First-principles data

structural model 2 of SiO2 on (001)-oriented Si, Si atom (bonded to 4 O at 1.60 to 1.63 Å; 5.7 Å into the amorphous SiO2 from the interface) in a stack by r2SCAN ΔSCF on HSE06 geometries (remark: atoms' shifts narrowly missed their lab check; one small model of the interface; the frozen core made Si's shifts 12% too large in test molecules; includes this model's interface dipole) → Si 2p BE shift (reference: mean Si⁰ peak position inside the Si layer) 4.29 eV